First-principles data

We ran OFR2 on MnCo3Al2 (P-3m1) and found that its magnetic moment is 0.71 μB/atom.